rev-vdW-DF2 gives Ti on Se's site in free-standing monolayer 2H-MoSe2 (remark: a lower bound, as the guest's own compounds aren't counted; not checked against measurements) a formation energy when neutral (Mo-rich, with Ti from hcp Ti) of 1.55 eV and a formation energy when neutral (Se-rich, with Ti from hcp Ti) of 2.47 eV.